DFT results

a K<sub>2</sub>NaBi(10-10) slab [P6<sub>3</sub>/mmc] (9.8 Å film) was studied in PBEsol, where its CBM depth below vacuum equals 2.42 eV.
A neutral rhodium-on-magnesium antisite defect in MgTiRh<sub>4</sub>Zn<sub>2</sub> [P4/mmm] (32-atom cell, from the pure elements) was studied in PBEsol, where its E<sub>f</sub> equals 1.70 eV.
a MgMnCu<sub>2</sub>S<sub>4</sub>(100) slab [I-42m] (10.6 Å film) was studied in PBEsol+DMFT, where its maximum dynamically screened moment of a d shell in the paramagnetic state equals 4.250 μB and its maximum equal-time d-shell moment equals 4.328 μB.
Within r2SCAN, a neutral He interstitial in NaLuRuH6 [F-43m] (36-atom cell, from the pure elements) is found to have an E<sub>f</sub> of 1.28 eV.